crystal, symmetry, case, functional, remark, result
Zr2Si, I4/mcm, "(101) surface, 6.2 Å film", PBEsol, -, electronic density of states near the Fermi level (within about 0.2 eV) 1.056 states/eV per atom
Y3AlO6, Cmc21, -, RPBE, doubtful, orientationally averaged effective hole mass (harmonic average) 1.742 m_0